DFT results

La₂O₅Te₂Zr₂ (I4/mmm, no. 139), neutral O-site vacancy (4-fold site), 33-atom cell
functional: DFT-PBEsol
calculated largest gap near E_F: 0.340 eV
calculated ε(lowest unoccupied) − ε(highest occupied): 0.340 eV

HfSn2S6, sheet
functional: hybrid DFT (HSE06)
valence band maximum below the vacuum level: 7.58 eV

AlCo₂Si (Fm-3m, no. 225)
functional: WC
density of electronic states g(E) within roughly 0.2 eV on either side of the Fermi level: 0.361 states/eV per atom
Fermi velocity averaged over the Fermi surface: 4.943 10⁵ m/s
spin polarization P close to the Fermi level: 37.04 %
largest on-site spin moment: 0.585 Bohr magnetons

LiCeCu2P2 (P-3m1), (11-20) surface, 4.0 Å film
functional: optPBE-vdW
net magnetic moment μ: 0.17 Bohr magnetons per atom

GeHf₂ (P-62m, no. 189), neutral Ge-site vacancy (site 2 of 2), 27-atom cell, Ge-rich
functional: optPBE-vdW
remark: doubtful: it includes the strain energy of another functional's geometry
defect formation energy: 3.69 eV

CuIrMg₂O₆ (R3, no. 146)
functional: DFT (r2SCAN)
density of electronic states g(E) within roughly 0.4 eV on either side of the Fermi level: 0.566 states/eV per atom

RhTa₂Zr₂ (I4/mmm, no. 139)
functional: vdW-DF-C09
density of electronic states g(E) within roughly 0.2 eV on either side of the Fermi level: 0.984 states/eV per atom

YSc3Sb3Te (Amm2)
functional: DFT (r2SCAN)
avg. distance from Y to its 6 NNs: 3.045 Å

S₄SnV (P2₁/c, no. 14), neutral S-site vacancy (next to 1 S and 1 V), 24-atom cell, from the pure elements
functional: BLYP
remark: doubtful: it includes the strain energy of another functional's geometry
defect formation energy: -0.76 eV

Al₃As₆Ga₄Sb (R3m, no. 160)
functional: DFT (r2SCAN)
a-axis length: 4.059 Å
lattice constant c: 69.65 Å

CdF₆Rh (R-3, no. 148), neutral F-site vacancy, 32-atom cell, from the pure elements
functional: r2SCAN+D3(BJ)
defect formation energy: 3.25 eV

Br₄CsGa (Pnma, no. 62), neutral Cs-site vacancy, 24-atom cell
functional: DD-RSH-CAM
calculated ε(lowest unoccupied) − ε(highest occupied): 0.000 eV

N₃Ti₂Zr₂ (C2/m, no. 12)
functional: DFT-PBEsol
cell volume per atom: 12.1 Å³ per atom

Co4PtAl5 (P4/mmm), (110) surface, 4.0 Å film
functional: optB86b-vdW+SOC
work function: 4.83 eV

AlIn₆Sb₇ (Imm2, no. 44), neutral Al on the Sb site (site 4 of 4), 28-atom cell, from the pure elements
functional: PET-OMat-S (machine-learned potential)
defect formation energy: 1.76 eV

Ir₃Ru (P6₃/mmc, no. 194), Co-for-Ru substitution, 1 in 6
functional: MS0
density of electronic states g(E) within roughly 0.4 eV on either side of the Fermi level: 1.050 states/eV per atom
spin polarization P close to the Fermi level: -2.72 %
net spin magnetisation per cell: 2.694 Bohr magnetons
largest on-site spin moment: 2.108 Bohr magnetons

F₂HTl, (100)-oriented film, about 9 Å thick (on the ordered crystal's own axes)
functional: DFT (LDA)
valence band maximum below the vacuum level: 7.20 eV

MnAl12 (Im-3), Ti substituting for Al, 1 in 24
functional: mTASK
density of electronic states g(E) within roughly 0.4 eV on either side of the Fermi level: 0.320 states/eV per atom

Zr2PdNi2, (100) film, about 10 Å thick (on the ordered crystal's own axes), with Fe for the outermost Ni
functional: DFT-PBEsol
net magnetic moment μ: 0.22 Bohr magnetons per atom

Ge₂O₅Sr (C2/c, no. 15)
functional: hybrid DFT (HSE06)
calculated largest gap near E_F: 4.341 eV
calculated ε(lowest unoccupied) − ε(highest occupied): 4.341 eV

A15 V3Sn (Pm-3n), Mo substituting for Sn, 1 in 8
functional: DFT (r2SCAN)
density of electronic states g(E) within roughly 0.4 eV on either side of the Fermi level: 1.147 states/eV per atom

Ba2CuGe2O7 (P-421m), F substituting for O (next to 2 Ge), 1 in 28
functional: DFT (r2SCAN)
net spin magnetisation per cell: 3 Bohr magnetons
largest on-site spin moment: 0.555 Bohr magnetons

BaCu₂Mg (P6₃/mmc, no. 194)
functional: optB88-vdW
calculated bandgap: 0.00 eV

Na2SrSnI6 (R3), Li substituting for Na (site 2 of 2), 1 in 6
functional: HISS
calculated largest gap near E_F: 3.938 eV
calculated ε(lowest unoccupied) − ε(highest occupied): 3.938 eV